Computed values

At the r2SCAN level, the (100) surface of KCaAs (P4/nmm) (5.1 Å film) shows a surface energy per unit area of 0.4 J/m².